{"formula": "Sr₈PtAg₂", "sg": "C2/m", "xc": "r2SCAN meta-GGA", "computed band gap with spin-orbit coupling [eV]": 0.00}
{"formula": "Sr₃AuSn₃Bi₂", "sg": "P6̄2m", "xc": "r2SCAN+rVV10", "computed band gap with spin-orbit coupling [eV]": 0.00}
{"formula": "PuO3", "sg": "Pm-3m", "xc": "r2SCAN meta-GGA", "computed band gap with spin-orbit coupling [eV]": 0.00}
{"formula": "LuCmV₂O₈", "sg": "I4̄m2", "xc": "r2SCAN meta-GGA", "computed band gap with spin-orbit coupling [eV]": 1.60}